Calculated properties

| crystal | symmetry | case | theory | remark | result |
|---|---|---|---|---|---|
| WOCl4 | I4 | - | r2SCAN+rVV10 | - | lowest optical phonon at the zone centre (negative if imaginary) 85.32 cm⁻¹ |
| Sc$_{5}$In$_{3}$N$_{8}$ | No. 166 | - | r²SCAN | doubtful | lattice thermal conductivity across the c axis at 300 K 12.10 W/(m K) |
| Sr$_{3}$PtO$_{4}$ | No. 139 | - | PBEsol | doubtful: two programs disagree under PBEsol | formation energy -2.21 eV/atom |
| monoclinic ZrMo$_{2}$O$_{8}$ | No. 15 | +2% [100] uniaxial strain, lateral dimensions fixed | HISS | - | calculated band gap 4.99 eV |
| ZrSHCl | R3m | -2.4% uniaxial strain along [1-100] | rVV10 | without LO-TO splitting | highest zone-center phonon frequency 1380 cm-1 |
| BaPdInGa | No. 160 | - | HSE06 | doubtful: it includes the strain energy of another functional's geometry | formation energy -0.64 eV/atom |
| ZrTiNi2Ge4 | P4mm | at 15 GPa | MACE-MPA-0 (machine-learned potential) | - | volume 14.1 Å³/atom |
| Hg$_{4}$S$_{2}$SeTe | No. 156 | - | PBEsol | metallic, and in good metals electrons carry most of the heat; the lattice part leaves out scattering by electrons, so may be too high | lowest optical phonon at the zone centre (negative if imaginary) 16.67 cm⁻¹; mean lattice thermal conductivity at 300 K 0.534 W/(m K); lattice thermal conductivity across the c axis at 300 K 0.552 W/(m K); lattice thermal conductivity along the c axis at 300 K 0.498 W/(m K); mean lattice thermal conductivity at 300 K with a single isotope of each element 0.535 W/(m K) |
| CdHfO$_{3}$ | No. 148 | +2.4% biaxial (10$\bar{1}$0) strain at constant perpendicular cell length | PBEsol | - | energy relative to the unstrained cell 14.29 meV/atom; mean in-plane stress, positive in tension 6.946 GPa |
| Rh5Cd | P4/mmm | -1.2% uniaxial strain along [110] | HSE06 | - | density of states within about 0.2 eV of the Fermi level 0.844 states/eV per atom; energy relative to the unstrained cell 1.553 meV/atom; uniaxial stress, positive in tension -2.900 GPa |
| BaLaCd2Sn2 | P-3m1 | - | PBEsol | - | lowest optical phonon at the zone centre (negative if imaginary) 33.12 cm⁻¹; resistivity from phonons at 300 K (in the basal plane) 61.00 μΩ cm; resistivity from phonons at 300 K (along c) 475.0 μΩ cm; electron-phonon coupling constant λ 0.597; electrons' mean free path at 300 K 3.349 nm |
| PbAs$_{2}$Te$_{4}$ | No. 166 | - | r²SCAN | - | mean electron effective mass 0.12 m_e |
| Y$_{2}$N | No. 166 | - | r²SCAN | - | lowest optical phonon at the zone centre (negative if imaginary) 135.2 cm⁻¹ |
| NiCu$_{2}$Sn$_{4}$ | No. 12 | +2% uniaxial deformation along [001] | LDA | - | density of states within about 0.2 eV of the Fermi level 0.371 states/eV per atom; energy relative to the unstrained cell 2.457 meV/atom; uniaxial stress, positive in tension 1.986 GPa |
| HfNb$_{2}$Mo$_{3}$ | No. 65 | - | PBEsol | - | bulk modulus 209 GPa |
| Cu$_{2}$SiO$_{4}$ | No. 122 | +0.8% (001) biaxial strain | r²SCAN | without LO-TO splitting | highest zone-center phonon frequency 898 cm-1 |